First-principles data

At the r²SCAN level, ordered PbHg<sub>2</sub>S<sub>0.5</sub>Te<sub>2.5</sub> (space group #156) (remark: without LO-TO splitting) shows a highest optical phonon frequency at Γ of 172 cm⁻¹.
At the HSE06 level, Br₆Li₂RbSb (space group R3̄) (-1.6% biaxial strain in the (0001) plane) (remark: without LO-TO splitting) shows a highest optical phonon frequency at Γ of 266 cm⁻¹.
According to r²SCAN, Cu2HgSnSTe2Se (space group Cm) (remark: without LO-TO splitting) has a highest optical phonon frequency at Γ of 289 cm⁻¹.
According to r2SCAN+D3(BJ), Pt<sub>3</sub>TeS<sub>5</sub> (space group #8) (uniaxially strained by +3% along [010], zero transverse strain) (remark: without LO-TO splitting) has a highest optical phonon frequency at Γ of 355 cm⁻¹.
At the GGA-PBEsol level, YGaAlN<sub>3</sub> (space group #186) (remark: without LO-TO splitting) shows a highest optical phonon frequency at Γ of 749 cm⁻¹.
At the PET-OMAD-S (machine-learned potential) level, Mg<sub>4</sub>IrRhSn<sub>2</sub> (space group #187) (remark: without LO-TO splitting) shows a highest optical phonon frequency at Γ of 296 cm⁻¹.
At the GGA-PBEsol level, MgHfAs2 (space group R-3m) (remark: without LO-TO splitting) shows a highest optical phonon frequency at Γ of 228 cm⁻¹.
According to r²SCAN, ordered In<sub>0.4</sub>Ga<sub>0.6</sub>P<sub>0.8</sub>Sb<sub>0.2</sub> (space group #160) (under biaxial strain of -1.6% in the (0001) plane) (remark: without LO-TO splitting) has a highest optical phonon frequency at Γ of 375 cm⁻¹.